Calculations on Cu3Au-type Ag3Au with DFT-r2SCAN yield a mass per unit volume of 12.46 g/cm3, an energy above the convex hull of competing phases of -4 meV per atom, a cohesive energy E_c of 3.06 eV atom⁻¹ and a density of states at the Fermi level of 0.25 per eV per atom.

With r²SCAN+rVV10, we obtain for tetragonal HgZn15Ga2Al2S16Cl12 (P-4) a mass per unit volume of 3.69 g/cm3, an energy above the convex hull of competing phases of 25 meV per atom and a cohesive energy E_c of 3.32 eV atom⁻¹.

Calculations on hexagonal RaHo2Th(OH)12 (P-6) with DFT-r2SCAN yield a mass per unit volume of 6.05 g/cm3 and an energy above the convex hull of competing phases of 53 meV per atom.

With DFT-r2SCAN, we obtain for CsBeSiH5 (Pnnm) a mass per unit volume of 2.02 g/cm3, an energy above the convex hull of competing phases of 20 meV per atom and a cohesive energy E_c of 2.79 eV atom⁻¹.

With DFT-r2SCAN, we obtain for rhombohedral Sc2HfZrCN3 (R3m) a mass per unit volume of 7.25 g/cm3, an energy above the convex hull of competing phases of 9 meV per atom, a cohesive energy E_c of 7.14 eV atom⁻¹ and a density of states at the Fermi level of 0.13 per eV per atom.

Calculations on tetragonal Sr2AlO3I (P4/nmm) with r²SCAN+rVV10 yield a mass per unit volume of 5.12 g/cm3, an energy above the convex hull of competing phases of 32 meV per atom and a cohesive energy E_c of 5.47 eV atom⁻¹.

With DFT-HSE06, we obtain for rhombohedral Sr7Ti6Nb2O24 (R32) a mass per unit volume of 5.11 g/cm3 and an energy above the convex hull of competing phases of 23 meV per atom.

With DFT-r2SCAN, we obtain for rhombohedral PdSi9 (R-3m) (without spin polarization) a mass per unit volume of 3.09 g/cm3, a cohesive energy E_c of 4.66 eV atom⁻¹ and a density of states at the Fermi level of 0.107 per eV per atom.